Computed values

crystal; space group; system; theory; remark; result
stannite-type Cu₂CdSnSe₄; -; uniaxially strained by -1% along [100]; r²SCAN; -; "energy relative to the unstrained cell 0.273 meV/atom; uniaxial stress, positive in tension -0.341 GPa"
FeCo₉Pt₂; P3m1, #156; +3% (11-20) biaxial strain; EAM (force field); -; "energy relative to the unstrained cell 16.36 meV/atom; mean in-plane stress, positive in tension 7.549 GPa"
CSi₅; R32, #155; +1% (0001) biaxial strain; r²SCAN; -; "energy relative to the unstrained cell 3.109 meV/atom; mean in-plane stress, positive in tension 3.037 GPa"
kawazulite (Bi₂Te₂Se); -; uniaxially strained by +0.75% along [1-100]; r2SCAN+D3(BJ); -; "energy relative to the unstrained cell 0.334 meV/atom; uniaxial stress, positive in tension 0.434 GPa"
alpha-cristobalite GeO2; P41212; +2.4% biaxial strain in the (100) plane, other dimensions held; MACE-MPA-0+D3(BJ) (machine-learned potential); -; "energy relative to the unstrained cell 2.892 meV/atom; mean in-plane stress, positive in tension 1.212 GPa"
BaSrY₂O₅; P-1, #2; +0.75% (001) biaxial strain; GGA-PBEsol; -; "energy relative to the unstrained cell 0.803 meV/atom; mean in-plane stress, positive in tension 1.123 GPa"
CrS; P6₃/mmc, #194; +1.2% (0001) biaxial strain; LDA; -; "energy relative to the unstrained cell 0.988 meV/atom; mean in-plane stress, positive in tension 1.188 GPa"
C₁₄H₁₈Ag₂Cl₄N₂; C2/m, #12; +3% (001) biaxial strain; rVV10; -; "energy relative to the unstrained cell 1.702 meV/atom; mean in-plane stress, positive in tension 0.729 GPa"
GaAl₂PAs₂; Imm2, #44; -1% (100) biaxial strain; r²SCAN; -; "energy relative to the unstrained cell 2.517 meV/atom; mean in-plane stress, positive in tension -1.762 GPa"
BaSi₇P₁₀; P1, #1; -1.6% (001) biaxial strain; PET-OMat-S (machine-learned potential); -; "energy relative to the unstrained cell 4.448 meV/atom; mean in-plane stress, positive in tension -2.191 GPa"
C₄H₉N₅; C2/c, #15; -0.5% (001) biaxial strain; rVV10; -; "energy relative to the unstrained cell 0.056 meV/atom; mean in-plane stress, positive in tension -0.224 GPa"
Gd6CoTe2; P-62m; -1% uniaxial strain along [0001]; MACE-MPA-0 (machine-learned potential); -; "energy relative to the unstrained cell 0.612 meV/atom; uniaxial stress, positive in tension -0.729 GPa"
AlGa₄NP₄; R3m, #160; -1.5% (0001) biaxial strain; GGA-PBEsol; -; "energy relative to the unstrained cell 5.536 meV/atom; mean in-plane stress, positive in tension -3.301 GPa"
InGa₂TeSe₂; -; two-dimensional structure, +2% in-plane uniaxial strain perpendicular to the shortest lattice vector; PET-OMAD-S (machine-learned potential); -; "energy relative to the unstrained cell 2.161 meV/atom; uniaxial stress, positive in tension 1.015 N/m"
graphite (C); P6₃/mmc, #194; shear strain of +4.5% between the [11-20] and [0001] directions; GFN1-xTB (tight binding); -; "energy relative to the unstrained cell 0.059 meV/atom; shear stress 0.056 GPa"
MgPbSSe; P-6m2; +1.6% biaxial strain in the (0001) plane, other dimensions held; LDA; -; "energy relative to the unstrained cell 4.396 meV/atom; mean in-plane stress, positive in tension 2.102 GPa"
Ba₃Ta₂CrO₉; P-3m1, #164; uniaxially strained by +1% along [0001]; MACE-MPA-0 (machine-learned potential); -; "energy relative to the unstrained cell 0.618 meV/atom; uniaxial stress, positive in tension 1.363 GPa"
TiNbO₄; I-4m2, #119; shear strain of +4.5% between the [100] and [001] directions; LDA; doubtful; "energy relative to the unstrained cell 2.315 meV/atom; shear stress 1.397 GPa"
GeBi6Te10; R-3m; -1.2% biaxial strain in the (0001) plane; GFN1-xTB (tight binding); -; "energy relative to the unstrained cell 1.284 meV/atom; mean in-plane stress, positive in tension -0.592 GPa"
NaCa3Ta4N8; R-3m; +1.5% uniaxial strain along [11-20]; PET-OMat-S (machine-learned potential); -; "energy relative to the unstrained cell 2.868 meV/atom; uniaxial stress, positive in tension 5.028 GPa"
orthorhombic Bi2Se3; Pnma; -1.5% biaxial strain in the (001) plane; GGA-PBEsol; -; "energy relative to the unstrained cell 2.562 meV/atom; mean in-plane stress, positive in tension -0.999 GPa"
Nb₆Cr₅Ni; Immm, #71; uniaxial [001] strain of -3.6%, laterally clamped; MACE-MPA-0 (machine-learned potential); -; "energy relative to the unstrained cell 19.05 meV/atom; uniaxial stress, positive in tension -11.82 GPa"
Nb₃W₄Mo; P4/mmm, #123; uniaxial [110] strain of -3%, laterally clamped; PET-OMat-S (machine-learned potential); -; "energy relative to the unstrained cell 17.33 meV/atom; uniaxial stress, positive in tension -11.43 GPa"
SiO₂; Fd-3m, #227; uniaxially strained by +4.5% along [111]; GGA-PBEsol; -; "energy relative to the unstrained cell 21.47 meV/atom; uniaxial stress, positive in tension 9.221 GPa"